Task: estimate the PBEsol + non-self-consistent spin-orbit coupling on rescaled r2SCAN geometries result for orthorhombic zirconium disilicide (ZrSi$_2$) in Cmcm, orthorhombic (remark: not checked against measurements).
Answer: bulk ballistic G/A along [001] (T = 300 K) 0.377 ×10¹⁵ S/m²